DFT results

polar orthorhombic (space group No. 29) ZrO2 with Ca on 3.12% of cation sites, compensating V_O on 1.56% and uncompensated V_O on 1.56% of O sites (stress-free, one quasi-random Zr31CaO62 cell, lowest unconstrained path found for polarization reversal in 32 formula units) was studied in DFT (PBEsol) (remark: not checked against measurements; a path that begins at a vacancy wasn't tried), where its activation barrier for ferroelectric switching equals 29.8 meV per formula unit.
wz-Al0.67Sc0.33N with a cation-site Ga concentration of 16.7% ((0001) film at 0% biaxial strain, one quasi-random Al24Sc16Ga8N48 cell, lowest unconstrained path found for polarization reversal in 48 formula units) was studied in DFT (LDA) (remark: not checked against measurements), where its activation barrier for ferroelectric switching equals 70.7 meV per formula unit.
the polar Pca2₁ phase of ZrO2 with 6.25 cat.% Sn (stress-free, one quasi-random Zr30Sn2O64 cell, uniform polarization reversal with oxygen crossing the cation planes, through Pbcm) was studied in DFT (PBEsol) (remark: not checked against measurements), where its activation barrier for ferroelectric switching equals 134.8 meV per formula unit, its ΔE between final and initial polarization states, E_final − E_initial, with dopants kept on their original sites equals 0.2 meV per formula unit and its half of the polarisation reversal 2P_s along the c-axis equals 68.2 μC/cm2.
Within DFT (LDA), ZrO2:Sn (polar orthorhombic, Pca2_1) with Sn on 6.25% of cation sites and 3.12% of O sites vacant, the vacancies uncompensated (stress-free, one quasi-random Zr30Sn2O62 cell, uniform polarization reversal with oxygen crossing the cation planes, through Pbcm) (remark: not checked against measurements) is found to have an activation barrier for ferroelectric switching of 112.0 meV per formula unit, a ΔE between final and initial polarization states, E_final − E_initial, with dopants kept on their original sites of 0.0 meV per formula unit and a half of the polarisation reversal 2P_s along the c-axis of 65.0 μC/cm2.
oxygen-doped wurtzite Al0.67Sc0.33N (6.25% of the anion sites) with 2.08% compensating cation vacancies (stress-free, one quasi-random Al31Sc16N45O3 cell, lowest unconstrained path found for polarization reversal in 48 formula units) was studied in r2SCAN+rVV10 (remark: not checked against measurements), where its activation barrier for ferroelectric switching equals 62.4 meV per formula unit.
Within DFT (LDA), the polar Pca2₁ phase of HfO2 with 6.25 cat.% Te (stress-free, one quasi-random Hf30Te2O64 cell, uniform polarization reversal through the tetragonal structure) (remark: not checked against measurements; the tetragonal structure is distorted) is found to have an activation barrier for ferroelectric switching of 94.6 meV per formula unit, a ΔE between final and initial polarization states, E_final − E_initial, with dopants kept on their original sites of 2.1 meV per formula unit and a half of the polarisation reversal 2P_s along the c-axis of 52.7 μC/cm2.
Within r2SCAN+rVV10, wurtzite AlN with Mg on 16.7% of the cation sites and Ta on 8.33% of the cation sites ((0001) film at 0% biaxial strain, one quasi-random Al36Mg8Ta4N48 cell, uniform polarization reversal through the layered hexagonal structure) (remark: not checked against measurements) is found to have an activation barrier for ferroelectric switching of 317.0 meV per formula unit, a ΔE between final and initial polarization states, E_final − E_initial, with dopants kept on their original sites of 6.6 meV per formula unit and a half of the polarisation reversal 2P_s along the c-axis of 127.3 μC/cm2.
wz-GaN with a cation-site Er concentration of 4.17% (stress-free, one quasi-random Ga46Er2N48 cell, uniform polarization reversal through the layered hexagonal structure) was studied in r2SCAN+rVV10 (remark: not checked against measurements), where its activation barrier for ferroelectric switching equals 455.2 meV per formula unit, its ΔE between final and initial polarization states, E_final − E_initial, with dopants kept on their original sites equals 0.0 meV per formula unit and its half of the polarisation reversal 2P_s along the c-axis equals 131.4 μC/cm2.
Y–Ga co-doped polar o-phase Hf0.5Zr0.5O2 (Pca2_1) with Y on 3.12% and Ga on 3.12% of cation sites, compensated by vacancies on 1.56% of O sites (stress-free, one quasi-random Hf15Zr15YGaO63 cell, uniform polarization reversal with oxygen crossing the cation planes, through Pbcm) was studied in DFT (LDA) (remark: not checked against measurements), where its activation barrier for ferroelectric switching equals 133.6 meV per formula unit, its ΔE between final and initial polarization states, E_final − E_initial, with dopants kept on their original sites equals 4.6 meV per formula unit and its half of the polarisation reversal 2P_s along the c-axis equals 67.6 μC/cm2.
Within DFT (PBEsol), polar orthorhombic (Pca21) Hf0.5Zr0.5O2 with Cd on 6.25% of the cation sites and compensating vacancies on 3.12% of the O sites (stress-free, one quasi-random Hf15Zr15Cd2O62 cell, uniform polarization reversal through the tetragonal structure) (remark: not checked against measurements) is found to have an activation barrier for ferroelectric switching of 44.5 meV per formula unit, a ΔE between final and initial polarization states, E_final − E_initial, with dopants kept on their original sites of 27.5 meV per formula unit and a half of the polarisation reversal 2P_s along the c-axis of 46.1 μC/cm2.
wurtzite-structure ZnO ((0001) film at -2% biaxial strain, lowest unconstrained path found for polarization reversal in 48 formula units) was studied in HSE06 on r2SCAN+rVV10 geometries (remark: not checked against measurements), where its activation barrier for ferroelectric switching equals 67.6 meV per formula unit.
Within DFT (PBEsol), Gd–Ga co-doped polar o-phase Hf0.5Zr0.5O2 (Pca2_1) with Gd on 3.12% and Ga on 3.12% of cation sites, compensated by vacancies on 1.56% of O sites (stress-free, one quasi-random Hf15Zr15GdGaO63 cell, uniform polarization reversal with the polar and spacer layers swapping roles) (remark: not checked against measurements) is found to have an activation barrier for ferroelectric switching of 40.2 meV per formula unit, a ΔE between final and initial polarization states, E_final − E_initial, with dopants kept on their original sites of 12.4 meV per formula unit and a half of the polarisation reversal 2P_s along the c-axis of 48.7 μC/cm2.
wz-AlN with a cation-site Yb concentration of 25% (stress-free, one quasi-random Al36Yb12N48 cell, lowest unconstrained path found for polarization reversal in 48 formula units) was studied in DFT (PBEsol) (remark: not checked against measurements), where its activation barrier for ferroelectric switching equals 67.7 meV per formula unit.
Within DFT (LDA), wz-AlN with a cation-site Sc concentration of 25% (stress-free, one quasi-random Al36Sc12N48 cell, uniform polarization reversal through the layered hexagonal structure) (remark: not checked against measurements) is found to have an activation barrier for ferroelectric switching of 79.8 meV per formula unit and a ΔE between final and initial polarization states, E_final − E_initial, with dopants kept on their original sites of 3.6 meV per formula unit.
the polar Pca2₁ phase of HfO2 with 12.5 cat.% Gd and 12.5 cat.% Nb (stress-free, one quasi-random Hf24Gd4Nb4O64 cell, lowest unconstrained path found for polarization reversal in 32 formula units) was studied in HSE06 on r2SCAN+rVV10 geometries (remark: not checked against measurements), where its activation barrier for ferroelectric switching equals 16.5 meV per formula unit.
Within DFT (PBEsol), polar o-HfO2 with 3.12% of the cations replaced by Ba and 1.56% of the O sites left vacant as compensation ((001) film at +1% biaxial strain, one quasi-random Hf31BaO63 cell, uniform polarization reversal with the polar and spacer layers swapping roles) (remark: not checked against measurements) is found to have an activation barrier for ferroelectric switching of 33.4 meV per formula unit, a ΔE between final and initial polarization states, E_final − E_initial, with dopants kept on their original sites of 22.6 meV per formula unit and a half of the polarisation reversal 2P_s along the c-axis of 46.2 μC/cm2.
Within r2SCAN+rVV10, polar orthorhombic (Pca21) Hf0.5Zr0.5O2 with Si on 3.12% of the cation sites and uncompensated vacancies on 1.56% of the O sites (stress-free, one quasi-random Zr16Hf15SiO63 cell, lowest unconstrained path found for polarization reversal in 32 formula units) (remark: not checked against measurements; the saddle is unconfirmed; a path that begins at a vacancy wasn't tried) is found to have an activation barrier for ferroelectric switching of 55.6 meV per formula unit.
Within DFT (r2SCAN), wz-GaN with a cation-site Sc concentration of 25% (stress-free, one quasi-random Ga36Sc12N48 cell, lowest unconstrained path found for polarization reversal in 48 formula units) (remark: not checked against measurements) is found to have an activation barrier for ferroelectric switching of 90.7 meV per formula unit.
wz-GaN with a cation-site Gd concentration of 16.7% ((0001) film at 0% biaxial strain, one quasi-random Ga40Gd8N48 cell, uniform polarization reversal through the layered hexagonal structure) was studied in DFT (PBEsol) (remark: not checked against measurements), where its activation barrier for ferroelectric switching equals 432.4 meV per formula unit and its ΔE between final and initial polarization states, E_final − E_initial, with dopants kept on their original sites equals 3.7 meV per formula unit.
polar orthorhombic (Pca21) HfO2 with Ce on 6.25% of the cation sites ((111) film at -2% biaxial strain, one quasi-random Hf30Ce2O64 cell, uniform polarization reversal with oxygen crossing the cation planes, through Pbcm) was studied in DFT (r2SCAN) (remark: not checked against measurements), where its activation barrier for ferroelectric switching equals 160.9 meV per formula unit, its ΔE between final and initial polarization states, E_final − E_initial, with dopants kept on their original sites equals 6.0 meV per formula unit and its half of the polarisation reversal 2P_s along the c-axis equals 68.9 μC/cm2.
Within r2SCAN+rVV10, polar o-ZrO2 with 6.25% of the cations replaced by Gd and 1.56% of the O sites left vacant as compensation ((111) film at +1% biaxial strain, one quasi-random Zr30Gd2O63 cell, uniform polarization reversal with the polar and spacer layers swapping roles) (remark: not checked against measurements) is found to have an activation barrier for ferroelectric switching of 15.6 meV per formula unit, a ΔE between final and initial polarization states, E_final − E_initial, with dopants kept on their original sites of 1.1 meV per formula unit, a half of the polarisation reversal 2P_s along the c-axis of 44.9 μC/cm2 and a Ps along the film normal of 25.8 μC/cm2.
Pca2_1 ZrO2:V with 12.5% V and 3.12% charge-compensating vacancies, both on the cation sublattice (stress-free, one quasi-random Zr27V4O64 cell, uniform polarization reversal with oxygen crossing the cation planes, through Pbcm) was studied in DFT (PBEsol) (remark: not checked against measurements), where its activation barrier for ferroelectric switching equals 130.0 meV per formula unit, its ΔE between final and initial polarization states, E_final − E_initial, with dopants kept on their original sites equals 7.9 meV per formula unit and its half of the polarisation reversal 2P_s along the c-axis equals 79.6 μC/cm2.
Within r2SCAN+rVV10, polar orthorhombic (Pca21) ZrO2 with Y on 6.25% of the cation sites and compensating vacancies on 1.56% of the O sites ((001) film at +1% biaxial strain, one quasi-random Zr30Y2O63 cell, uniform polarization reversal through the tetragonal structure) (remark: not checked against measurements; the tetragonal structure is no minimum here, so the path may pass by others) is found to have an activation barrier for ferroelectric switching of 34.1 meV per formula unit, a ΔE between final and initial polarization states, E_final − E_initial, with dopants kept on their original sites of 13.5 meV per formula unit and a half of the polarisation reversal 2P_s along the c-axis of 44.8 μC/cm2.
Within r2SCAN+rVV10, polar o-HfO2 with 6.25% of the cations replaced by La and 1.56% of the O sites left vacant as compensation (stress-free, one quasi-random Hf30La2O63 cell, uniform polarization reversal with oxygen crossing the cation planes, through Pbcm) (remark: not checked against measurements) is found to have an activation barrier for ferroelectric switching of 153.4 meV per formula unit, a ΔE between final and initial polarization states, E_final − E_initial, with dopants kept on their original sites of 6.0 meV per formula unit and a half of the polarisation reversal 2P_s along the c-axis of 66.2 μC/cm2.